Calculated properties

Crystal & Case & Theory & Remark & Transition-state destabilisation relative to the clean surface, both energies referenced to the gas (positive = less stable) [eV] \\
\hline
reaction Ru(chd)(CO)3* → Ru(CO)3* + chd* on Ru(10-15) precovered with 5.9 NH per nm² & 1.69 nm² cell, chd: 1,3-cyclohexadiene & optB88-vdW//rev-vdW-DF2 & the same calculation in rev-vdW-DF2 missed its lab check on clean surfaces' barriers; the layer rearranges into a higher form than its reference, and a lower one may exist; the search may have missed a lower arrangement of the layer; the clean surface was searched harder than the layer; DFT didn't follow the whole path; it binds differently on the clean surface; the clean surface's value is doubtful & 1.79 \\
reaction Mo((CH$_{3}$)$_{3}$CN)2(N(CH$_{3}$)$_{2}$)2* → Mo(CH$_{3}$C(CH$_{2}$)(CH$_{3}$)N)((CH$_{3}$)$_{3}$CN)(N(CH$_{3}$)$_{2}$)2* + H* on Mo(321) precovered with 16.2 B per nm² & 1.67 nm² cell & RPBE//rev-vdW-DF2 & the barrier may be far too high, as the path may not begin at the reactant's lowest pose; the clean surface was searched harder than the layer & 0.71 \\
elementary step CH$_{3}$CH$_{2}$OH* → CH$_{2}$CH$_{2}$OH* + H* on the Rh(111) surface precovered by 2.5 Me-amd nm⁻² & 1.57 nm² cell, Me-amd: N,N'-dimethylacetamidinate & RPBE//rev-vdW-DF2 & it binds differently on the clean surface; the clean surface's cell may differ in width & 0.48 \\